formula  case  theory  remark  result
As DB (AsGaIn back-bonded) near Al2O3/In0.5Ga0.5As(001) with As termination  1.3 Å into the In0.5Ga0.5As from interface 1, the upper As-terminated (001) face of In0.5Ga0.5As against Al2O3, total charge 0, reaction: As• + HF → As-F + H  DFT (r2SCAN)  one path at one site in one model; the released atom ends up bonded, not free; an end point may not be fully relaxed; may include a change elsewhere in the stack; more than one step, with one saddle converged; the path dips below its start; not checked against measurements  forward activation energy 1.23 eV
a Si dangling bond (backed by three O) near the interface of SiO2 on Si(001) under 1.5% biaxial tension  3.6 Å into the amorphous SiO2 from interface 2, total charge 0, reaction: Si• + H2 → Si-H + H  r2SCAN+rVV10  one path at one site in one model; the same calculation in HSE06 missed its lab check  forward activation energy 0.48 eV; activation energy of the reverse reaction 0.08 eV; reaction energy 0.40 eV
oxygen atom at a regular site near the amorphous Al2O3/amorphous InGa3Zn2O8 interface  4.0 Å into the amorphous InGa3Zn2O8 from interface 1, total charge +1, reaction: O-H → H on another O, sought towards the channel's middle  DFT (r2SCAN)  one path at one site in one model; not checked against measurements  forward activation energy 0.03 eV
a Ge dangling bond (backed by two Si and one Ge) near the interface of SiO2 on relaxed Si0.5Ge0.5(001)  0.9 Å into the Si0.5Ge0.5 from interface 1, total charge 0, reaction: Ge• + HF → Ge-F + H  LC-ωPBE  one path at one site in one model; the released atom ends up bonded, not free; not checked against measurements  forward activation energy 1.62 eV